Simulation summary

Calculations on the reaction Ru(acac)3* + O* → Ru(acac)2* + CH3C(O)2CHC(CH3)O* on Ru(0001) (acac: acetylacetonate) with RPBE//rev-vdW-DF2 (remark: an adsorbed state has a lower form, perhaps behind a barrier; the saddle is only one stage's, and another may be higher; a lower minimum lies just before the saddle; DFT didn't follow the whole path) yield an activation energy relative to the separately adsorbed reactants of 1.44 eV.

Calculations on the reaction Ni(tmeda)Cl* + AlH3Cl* → NiH(tmeda)Cl* + AlH2Cl* on Al/Ni-terminated NiAl(110) (tmeda: tetramethylethylenediamine) with rev-vdW-DF2 (remark: this method missed its lab check; the path may rise further; only an estimate, as no saddle converged; further bonds break past the saddle) yield an activation energy relative to the separately adsorbed reactants of 2.33 eV.

Calculations on the reaction of adsorbed CH3OH with adsorbed Cl to give adsorbed CH3O and adsorbed HCl on Rh(111) pre-covered with 6.0 Cl atoms per nm² (in-plane cell area 1.01 nm²) with optB88-vdW//rev-vdW-DF2 (remark: the same calculation in rev-vdW-DF2 missed its lab check on clean surfaces' barriers) yield an activation energy relative to the separately adsorbed reactants of 1.58 eV and a reverse barrier referenced to the products adsorbed separately of 0.49 eV.

With r²SCAN+rVV10//rev-vdW-DF2, we obtain for the reaction TiBr4* + Al* → TiBr3* + AlBr* on Al-terminated Al3Ti(110) (remark: the same calculation in rev-vdW-DF2 missed its lab check; may include the slab's own magnetism; the program warned about an electronic state) an activation energy relative to the separately adsorbed reactants of 0.61 eV.

With optB88-vdW//rev-vdW-DF2, we obtain for the surface reaction MoO2(C2H5)I(ads) + H(ads) → MoO2I(ads) + C2H6(ads) on Mo(110) (remark: the same calculation in rev-vdW-DF2 missed its lab check; only an estimate, as no saddle converged) an activation energy relative to the separately adsorbed reactants of 0.85 eV.

Calculations on the reaction Ta(CH3O)(NH)* + H* → Ta(NH)* + CH3OH* on N-terminated ε-TaN(10-11) with rev-vdW-DF2 (remark: this method missed its lab check; only an estimate, as no saddle converged) yield an activation energy relative to the separately adsorbed reactants of 2.61 eV.

Calculations on the surface reaction CH2CHC(ads) + O(ads) → CH2CC(ads) + OH(ads) on Ir(211) with rev-vdW-DF2 (remark: this method missed its lab check) yield an activation energy relative to the separately adsorbed reactants of 1.74 eV.

Calculations on *MoF6 + *SiI3 → *MoF5 + *SiFI3 on Si-terminated tetragonal-phase MoSi2(112) with r²SCAN+rVV10//rev-vdW-DF2 (remark: the same calculation in rev-vdW-DF2 missed its lab check; only an estimate, as no saddle converged; further bonds break past the saddle) yield an activation energy relative to the separately adsorbed reactants of 1.49 eV.

With r²SCAN+rVV10//rev-vdW-DF2, we obtain for the reaction TiBr* + H* → Ti* + HBr* on Si-terminated C54-TiSi2(111) (remark: the same calculation in rev-vdW-DF2 missed its lab check; the top lies below the separated reactants or products) an activation energy relative to the separately adsorbed reactants of 2.23 eV.

Calculations on the surface reaction WBr5(ads) + Al(ads) → WBr4(ads) + AlBr(ads) on W(110) with RPBE//rev-vdW-DF2 (remark: the saddle has no imaginary mode on a rigid slab; close to its periodic image, so may depend on the cell's size; a lower minimum lies just before the saddle; further bonds break past the saddle; the top lies below the separated reactants or products) yield an activation energy relative to the separately adsorbed reactants of -0.04 eV.

Calculations on the surface step Ti(CH3)2* + H* → Ti(CH3)* + CH4* on the N/Ti-terminated (100) face of TiN with optB88-vdW//rev-vdW-DF2 (remark: the same calculation in rev-vdW-DF2 missed its lab check; a lower minimum lies just before the saddle; only an estimate, as no saddle converged) yield an activation energy relative to the separately adsorbed reactants of 0.52 eV.

Calculations on the reaction SiH4* + I* → SiH3* + HI* on Si-terminated ZrSi2(021) (axes c < a < b) with RPBE//rev-vdW-DF2 yield an activation energy relative to the separately adsorbed reactants of 1.70 eV.

With optB88-vdW//rev-vdW-DF2, we obtain for the surface step CoHCl* + H* → CoCl* + H2* on the Al/Co-terminated (110) face of CoAl (remark: the same calculation in rev-vdW-DF2 missed its lab check; the program warned about an electronic state; only an estimate, as no saddle converged) an activation energy relative to the separately adsorbed reactants of 1.10 eV.

With optB88-vdW//rev-vdW-DF2, we obtain for the reaction HCl* + O* → OH* + Cl* on Ni/Si-terminated NiSi(010) (axes b < a < c) (remark: the same calculation in rev-vdW-DF2 missed its lab check; the top lies below the separated reactants or products) an activation energy relative to the separately adsorbed reactants of -0.01 eV.

With r²SCAN+rVV10//rev-vdW-DF2, we obtain for the reaction Cu(hfac)* + H* → Cu* + Hhfac* on Cu(111) (Hhfac: hexafluoroacetylacetone (enol), hfac: hexafluoroacetylacetonate) (remark: the same calculation in rev-vdW-DF2 missed its lab check; the saddle has no imaginary mode on a rigid slab; the saddle is only one stage's, and another may be higher; DFT didn't follow the whole path) an activation energy relative to the separately adsorbed reactants of 1.10 eV.

Calculations on the surface step Al(CH3)3* + RuF5* → Al(CH3)3F* + RuF4* on the aluminum-terminated (100) face of RuAl with optB88-vdW//rev-vdW-DF2 (remark: the same calculation in rev-vdW-DF2 missed its lab check; a lower minimum lies just before the saddle; DFT didn't follow the whole path) yield an activation energy relative to the separately adsorbed reactants of 0.28 eV.

With RPBE//rev-vdW-DF2, we obtain for the reaction Co(acac)* + H* → Co* + Hacac* on Co/Si-terminated CoSi(100) (Hacac: acetylacetone (enol), acac: acetylacetonate) (remark: the saddle is only one stage's, and another may be higher; DFT didn't follow the whole path) an activation energy relative to the separately adsorbed reactants of 1.79 eV.

Calculations on the bimolecular surface step from Al(N(CH3)2)2* + TaI5* to Al(N(CH3)2)2I* + TaI4* on Al3Ta(110) terminated by Al atoms with optB88-vdW//rev-vdW-DF2 (remark: the same calculation in rev-vdW-DF2 missed its lab check; the top lies below the separated reactants or products) yield an activation energy relative to the separately adsorbed reactants of -0.12 eV.

With RPBE//rev-vdW-DF2, we obtain for the reaction Sc(acac)2* + H* → Sc(acac)* + Hacac* on Al/Sc-terminated Al3Sc(111) (Hacac: acetylacetone (enol), acac: acetylacetonate) (remark: the saddle is only one stage's, and another may be higher; the barrier may be too low, as DFT didn't follow the whole path; DFT didn't follow the whole path; the saddle is mainly another motion than the bond's breaking) an activation energy relative to the separately adsorbed reactants of 1.68 eV.